Calculated properties

Within SOGGA, O on the N site (site 1 of 3) in Nb3WCN3 (P3m1) (1 in 12) is found to have an electronic DOS in a window of about ±0.4 eV centered on the Fermi energy of 0.119 states/eV per atom.
Pb3CdS4 (Pm-3m) was studied in DFT-r2SCAN, where its electronic DOS in a window of about ±0.4 eV centered on the Fermi energy equals 0.107 states/eV per atom.
Within SOGGA, Ni2AlB2 (P2/m) is found to have an electronic DOS in a window of about ±0.4 eV centered on the Fermi energy of 0.247 states/eV per atom.
Within rVV10, the neutral Pt vacancy in Pt3Pd5 (R-3m) (32-atom cell) is found to have an electronic DOS in a window of about ±0.4 eV centered on the Fermi energy of 1.633 states/eV per atom.
Zn on the Ga site in LaRhPdGa2 (I-4m2) (1 in 10) was studied in DFT-HSE06, where its electronic DOS in a window of about ±0.4 eV centered on the Fermi energy equals 0.463 states/eV per atom.
P on the N site (next to 6 Zr) in HfZr3N4 (P4/mmm) (1 in 16) was studied in DFT-r2SCAN, where its electronic DOS in a window of about ±0.4 eV centered on the Fermi energy equals 0.331 states/eV per atom.
post-perovskite CaRhO3 was studied in vdW-DF-C09, where its electronic DOS in a window of about ±0.4 eV centered on the Fermi energy equals 0.622 states/eV per atom and its largest atomic spin magnetic moment equals 0.020 μB.
A neutral Sr self-interstitial in BaSrMn2O5 (P4/mmm) (36-atom cell) was studied in DFT-r2SCAN (remark: not the ground state), where its electronic DOS in a window of about ±0.4 eV centered on the Fermi energy equals 0.129 states/eV per atom, its spin polarization near the Fermi level equals 99.64 %, its net spin magnetization integrated over the cell equals 34 μB and its largest atomic spin magnetic moment equals 3.588 μB.
Within TM, Co substituting for Ni (site 1 of 4) in IrPt4Ni7 (P-3m1) (14.3% Co) is found to have an electronic DOS in a window of about ±0.4 eV centered on the Fermi energy of 1.204 states/eV per atom, a spin polarization near the Fermi level of -48.87 %, a net spin magnetization integrated over the cell of 7.131 μB and a largest atomic spin magnetic moment of 1.910 μB.
Si substituting for C in W2C (Pbcn) (1 in 8) was studied in HISS, where its electronic DOS in a window of about ±0.4 eV centered on the Fermi energy equals 0.347 states/eV per atom.
A neutral Sn vacancy in Ag6SnSb (P4/mmm) (32-atom cell) was studied in SCAN+rVV10, where its electronic DOS in a window of about ±0.4 eV centered on the Fermi energy equals 0.288 states/eV per atom.
A neutral O interstitial in La3Pd4 (R-3) (28-atom cell) was studied in DFT-HSE06, where its electronic DOS in a window of about ±0.4 eV centered on the Fermi energy equals 0.438 states/eV per atom.
Within DFT (LDA), Ti2AlC (R-3m) is found to have an electronic DOS in a window of about ±0.4 eV centered on the Fermi energy of 0.466 states/eV per atom.
Within HSE03, As on the Si site in Mg2LaSi2 (I4/mmm) (6.25% As) is found to have an electronic DOS in a window of about ±0.4 eV centered on the Fermi energy of 0.358 states/eV per atom.
Within r2SCAN+rVV10, MoPd6Al (P4/mmm) is found to have an electronic DOS in a window of about ±0.4 eV centered on the Fermi energy of 0.530 states/eV per atom, a spin polarization near the Fermi level of 39.44 % and a largest atomic spin magnetic moment of 1.014 μB.
A neutral Mo-on-Nb antisite in Ti2NbMo5 (I4/mmm) (32-atom cell) was studied in SOGGA11, where its electronic DOS in a window of about ±0.4 eV centered on the Fermi energy equals 0.960 states/eV per atom.
Within DFT-PBEsol, RhCo2Ni3Al6 (P4mm) is found to have an electronic DOS in a window of about ±0.4 eV centered on the Fermi energy of 0.464 states/eV per atom and a largest atomic spin magnetic moment of 0.156 μB.
Within r2SCAN-L, VTa4NbC6 (P-3m1) is found to have an electronic DOS in a window of about ±0.4 eV centered on the Fermi energy of 0.376 states/eV per atom.
A neutral Fe vacancy in FeCoSi (P-62m) (27-atom cell) was studied in DFT-r2SCAN, where its electronic DOS in a window of about ±0.4 eV centered on the Fermi energy equals 0.572 states/eV per atom, its spin polarization near the Fermi level equals -56.83 %, its net spin magnetization integrated over the cell equals 25.92 μB and its largest atomic spin magnetic moment equals 2.837 μB.
B substituting for O in La2Y2Ge2O (I4/mmm) (1 in 5) was studied in DFT-r2SCAN (remark: doubtful: the average over energy may be far from the value at the Fermi level itself, and can even change the other way), where its electronic DOS in a window of about ±0.4 eV centered on the Fermi energy equals 0.642 states/eV per atom.
Al substituting for Sn in TaSn2 (P3112) (1 in 18) was studied in DFT-HSE06, where its electronic DOS in a window of about ±0.4 eV centered on the Fermi energy equals 0.340 states/eV per atom.
The neutral C vacancy (site 2 of 3) in Ti3V2C5 (C2/m) (30-atom cell) was studied in DFT-PBEsol, where its electronic DOS in a window of about ±0.4 eV centered on the Fermi energy equals 0.316 states/eV per atom.
Within r2SCAN+D3(BJ)+SOC, the neutral Sn vacancy (next to 2 Au, 3 Cu, 1 In and 3 Sn) in Au2Cu3InSn6 (Cm) (36-atom cell) is found to have an electronic DOS in a window of about ±0.4 eV centered on the Fermi energy of 0.368 states/eV per atom.
Hf2Ni12Si7 (P-3) was studied in MS-B86bl, where its electronic DOS in a window of about ±0.4 eV centered on the Fermi energy equals 0.484 states/eV per atom.